Calculated properties

r²SCAN+D3(BJ) run on BiAs3S6 [#11] finished: calculated band gap = 1.01 eV
HSE06 run on Ir4Co5 [I4/mmm] finished: calculated band gap = 0.00 eV
OFR2 run on ordered NiSi0.5Ge0.5 [#4] finished: calculated band gap = 0.00 eV
PBEsol+DMFT run on IrRhCoAl3 [#99], (110) surface plane, t_film = 6.2 Å finished: calculated band gap = 0.00 eV
mBEEF run on Bi3SeS3 [#11], (010) surface plane, t_film = 9.6 Å finished: calculated band gap = 0.00 eV
PBEsol run on Ba2CaUO6 [#14] finished: calculated band gap = 2.25 eV
HSE06 run on NbCoGe [#62], (100) surface plane, t_film = 9.4 Å finished: calculated band gap = 0.00 eV
LDA run on K2SbBr5 [#5] finished: calculated band gap = 1.48 eV
HSE06 run on V7Ru5 [#65], (010) surface plane, t_film = 18.9 Å finished: calculated band gap = 0.00 eV
AM05 run on Ti3Fe2Pd, (110) surface slab, around 8 Å in thickness, indices relative to the ordered structure's axes, outermost Fe exchanged for Co finished: calculated band gap = 0.00 eV
RS-DDH run on Sr4LiAg3Te4F4 [#121] finished: calculated band gap = 2.73 eV
optPBE-vdW run on PdTl2F6 [#225] finished: calculated band gap = 2.01 eV